Simulation summary

We ran RPBE ΔSCF on r2SCAN+rVV10 geometries on a surface Co atom (bonded to H and 9 Co, and to Ge of the adsorbate; 0.1 Å above the adsorbate-free surface's top heavy atom; one of 3 alike) beside reacted GeH4 (split into GeH (on Co) and 3 × H (on Co)) on uncovered (0001) face of cobalt (at a coverage of 1.19/nm²) (remark: its lab check passed, but had no case like this; other products may be lower; about the mean of a spin-split line) and found that its Co 2p3/2 BE shift from the substrate signal is -0.10 eV.